Calculated properties

* 4H-SiC(11-20) with all other sites capped by H, reaction SiH2Cl2(g) → SiH2Cl* + Cl* (dissociative adsorption; SiH2Cl goes to the C atom and Cl to the Si atom) at two bonded surface atoms (bare Si and bare C), 1.07 nm² cell: r2SCAN+rVV10 ZPE(adsorbed state before reaction) − ZPE(separated reactants) 0.02 eV, change in zero-point energy from the separated reactants to the product 0.09 eV
* Al3 Zr4 (P6/mmm, #191), missing Al atom (v_Al): PBEsol + defect scattering theory (remark: not checked against measurements) direction-averaged residual resistivity per atomic percent in the dilute limit 15.7 μΩ cm per at.%
* gas-phase dissociative ionization e⁻ + CaMe → Ca + CH3⁺ + 2 e⁻: r2SCAN-D4//ωB97X-D3(BJ) (remark: not checked against measurements) thermochemical onset at 0 K 11.84 eV
* clean strained Si(001)-(2×1), ε_∥ = −3.0%, reaction Al (adatom) + Si (top layer) → Al (top layer) + Si (adatom) (incorporation of an adatom), 2.22 nm² cell: r2SCAN+rVV10 average Al–host bond length for Al in the top layer 2.39 Å
* gas-phase dissociative electron attachment e⁻ + TiF(NMe2) → TiF + NMe2⁻: ωB97M-V//ωB97X-D3(BJ) (remark: not checked against measurements) thermochemical onset at 0 K 2.98 eV
* amorphous oxide of Ga and Zn in the atomic ratio 1:5, Zn atom (bonded to 4 O; 3.52 Å from the defect) at an O vacancy holding one H (charge -1; as H on metal; the missing O was bonded to 4 Zn; nearest metals Zn at 1.7 Å, Zn at 2.1 Å, Zn at 2.2 Å, Zn at 2.7 Å and Ga at 3.1 Å): DFT-r2SCAN (remark: not checked against measurements; a learned potential made the glass; it may ionize in a larger cell; metals trap two of the electrons, and in HSE06 such forms are almost never as stable as charge +1; without the cell's charged background, about 0.2 eV higher per unit of positive charge; with the core hole its sign may differ) initial-state ΔBE(Zn 1s) vs. the Zn mean in the defect-free film 0.27 eV, initial-state zinc 1s core-electron binding energy minus that of the same atom without the defect 0.08 eV
* gaseous SeOF2, name: difluorooxoselenium: CCSD(T)//ωB97X-D3(BJ) adiabatic electron affinity E_ea 1.84 eV
* Al13 Ba7 (P-3m1, #164), r2SCAN structure: LAK (ρ₀λ)_a, constant mean free path 26.3 ×10⁻¹⁶ Ω m², ρ₀λ product along c (constant mean free path approximation) 91.2 ×10⁻¹⁶ Ω m², resistivity × mean free path (constant MFP, based on direction-averaged conductivity) 34.5 ×10⁻¹⁶ Ω m²
* bare Ir(111), surface Ir atom (bonded to 9 Ir, and to N of the adsorbate; 0.2 Å above the adsorbate-free surface's top heavy atom) beside intact adsorbed N2, coverage 0.98 per nm²: PBEsol ΔSCF on r2SCAN+rVV10 geometries Ir 4f7/2 binding energy (referenced to the Fermi level, calibrated to one measured line) 60.92 eV, E_B(Ir 4f7/2) − E_B(substrate Ir 4f7/2) 0.12 eV
* clean (0001) surface of ruthenium, O atom (bonded to H and C, and to Ru of the surface) of intact adsorbed EtOH, coverage 0.99 per nm²: r2SCAN ΔSCF on r2SCAN+rVV10 geometries O 1s binding energy (referenced to the Fermi level, calibrated to one measured line) 532.88 eV
* bare Mo(110), reaction W(CO)5* → W(CO)4* + CO* (further dissociation; following W(CO)6 → W(CO)5* + CO*; the grafted W is bonded to four Mo of the surface), 1.12 nm² cell: r2SCAN+rVV10 (remark: not checked against measurements; the initial surface has a lower form) reaction energy (negative = exothermic) 0.27 eV, reaction energy to the product, at the best site found -0.14 eV
* Al1 Mo3 (Pm-3n, #223), F interstitial (F_i), under 1 bar each of HF and H2, if no compound forms: PBEsol on rescaled r2SCAN geometries (remark: not checked against measurements) log10 of the fluorine solubility (atoms per host atom) at 100 °C -59.7, log10 of the fluorine solubility (atoms per host atom) at 400 °C -35.0, log10 of the fluorine solubility (atoms per host atom) at 800 °C -23.5
* SnS-structured monolayer SnSe, at -4% biaxial strain, in a form with the cell's two metals shifted opposite ways, on the polar form's lattice: r2SCAN+rVV10 (remark: not checked against measurements) total energy with respect to the polar structure 21.27 meV per 4-atom cell
* otherwise H-terminated Si(001)-(2×1) with rebonded SB steps, reaction PH2* + H* → PH* + H2(g) (elimination from an adsorbed fragment; the group's H leaves with the other site's H) at two neighbouring rebonded atoms at a step's foot (Si-PH2 and Si-H), 4.73 nm² cell: RPBE//r2SCAN+rVV10 (remark: not checked against measurements; its electronic state is in doubt; the path's product lies well above the lowest) reaction energy with products at infinite separation 2.16 eV, ΔE(ads. products), pre-desorption reaction energy 2.18 eV, product desorption energy -0.01 eV
* amorphous oxide of Ga and Zn in the atomic ratio 1:1, O atom (neighbours Ga at 1.84 Å (which has 4 O), Ga at 1.86 Å (3 O), Zn at 2.02 Å (4 O); 3.1 Å from the defect) at an O vacancy (charge +1; the missing O was bonded to 2 Ga and 1 Zn; nearest metals Ga at 1.7 Å, Ga at 2.9 Å, Zn at 3.0 Å, Ga at 3.0 Å and Ga at 3.7 Å): DFT-r2SCAN (remark: a learned potential made the glass; this form is never the stable one in HSE06) site-projected s spin magnetisation (PAW sphere) 0.008 electrons, l = 1 projected spin population in the atom's PAW augmentation sphere 0.051 electrons
* interstitial oxygen in amorphous indium gallium zinc oxide (In:Ga:Zn = 2:1:3), at a site where it rests at charge 0 as a peroxide ion, with O bonded to In at 2.15 Å, In at 2.27 Å, and O bonded to Zn at 1.93 Å, Zn at 2.07 Å, Fermi level at the conduction band minimum, against ½O2: DFT-HSE06 (remark: a learned potential made the glass; not checked against measurements, and a related check on crystals missed; a single hole may be bound too weakly; one site in one model) formation energy of the defect in the -1 charge state 0.52 eV